At the r²SCAN+rVV10 level, Tl5Te2I [I4/mcm] shows a theoretical density of 8.49 g/cc, an E_compound − E_competing phases of -18 meV/atom and a cohesive energy of 2.73 eV per atom.
According to r²SCAN+rVV10, Ga2SiO5 [P-1] has a theoretical density of 5.17 g/cc, an E_compound − E_competing phases of 13 meV/atom and a cohesive energy of 5.62 eV per atom.
According to r²SCAN+rVV10, Rb2MgSnTe4 [I-42m] has a theoretical density of 4.77 g/cc, an E_compound − E_competing phases of -30 meV/atom and a cohesive energy of 3.02 eV per atom.
According to r²SCAN+rVV10, ZnSi2O5 [P21/c] has a theoretical density of 3.43 g/cc, an E_compound − E_competing phases of 24 meV/atom and a cohesive energy of 5.89 eV per atom.